Computed values

When Ba2AuZn3In4 [P-4m2] is calculated with r2SCAN meta-GGA, the average Bader volume of Ba is 27.9 Å³, the average Bader volume of Au is 28.4 Å³, the average Bader volume of Zn is 21.8 Å³ and the average Bader volume of In is 27.0 Å³.
When Cs3SnGe2Br9 [P-3m1] is calculated with r²SCAN+rVV10, the average Bader volume of Cs is 40.5 Å³, the average Bader volume of Sn is 21.5 Å³, the average Bader volume of Ge is 16.9 Å³ and the average Bader volume of Br is 38.3 Å³.
We ran r2SCAN meta-GGA on ordered CaZnGe0.5Si0.5 [P-6m2] and found that its average Bader volume of Ca is 14.3 Å³, its average Bader volume of Zn is 19.6 Å³, its average Bader volume of Ge is 30.3 Å³ and its average Bader volume of Si is 29.7 Å³.
We ran r2SCAN meta-GGA on Ac2CaIrO6 [P21/c] and found that its average Bader volume of Ca is 10.5 Å³, its average Bader volume of Ac is 21.2 Å³, its average Bader volume of Ir is 12.1 Å³ and its average Bader volume of O is 13.1 Å³.
We ran r2SCAN meta-GGA on ordered Ta0.5Nb0.5Al3 [P4/mmm] and found that its average Bader volume of Ta is 24.0 Å³, its average Bader volume of Nb is 20.9 Å³ and its average Bader volume of Al is 13.4 Å³.
When Ag2ORb6 [P63mc] is calculated with r2SCAN meta-GGA, the average Bader volume of Rb is 37.2 Å³, the average Bader volume of Ag is 69.8 Å³ and the average Bader volume of O is 20.3 Å³.
We ran r2SCAN meta-GGA on Zr6CoGa2 [P-62m] and found that its average Bader volume of Zr is 18.1 Å³, its average Bader volume of Co is 21.0 Å³ and its average Bader volume of Ga is 24.6 Å³.
When Mn2Pd8Zn [C2/m] is calculated with r2SCAN meta-GGA, the average Bader volume of Mn is 10.9 Å³, the average Bader volume of Pd is 16.1 Å³ and the average Bader volume of Zn is 11.4 Å³.
We ran r2SCAN meta-GGA on Ca3Si4P6 [P21/m] and found that its average Bader volume of Ca is 14.5 Å³, its average Bader volume of Si is 11.2 Å³ and its average Bader volume of P is 30.9 Å³.
We ran r2SCAN meta-GGA on YAg6Ga2 [P4/mmm] and found that its average Bader volume of Y is 17.1 Å³, its average Bader volume of Ag is 18.6 Å³ and its average Bader volume of Ga is 19.1 Å³.
When CoN2Sr2 [C2/m] is calculated with r2SCAN meta-GGA, the average Bader volume of Sr is 18.9 Å³, the average Bader volume of Co is 17.2 Å³ and the average Bader volume of N is 17.0 Å³.
We ran r2SCAN meta-GGA on CaCrIn5 [P4/mmm] and found that its average Bader volume of Ca is 14.3 Å³, its average Bader volume of Cr is 15.9 Å³ and its average Bader volume of In is 28.3 Å³.